## gaseous TiCl3(OEt), name: trichloro(ethoxo)titanium
CCSD(T)//ωB97X-D3(BJ) results
remark: not checked against measurements; the ion is at best metastable
adiabatic IE: 10.57 eV

## gaseous SbCl2(NHtBu), name: (tert-butylamido)dichloroantimony
B2GP-PLYP-D3(BJ)//ωB97X-D3(BJ) results
remark: not checked against measurements; the ion is at best metastable
adiabatic IE: 8.38 eV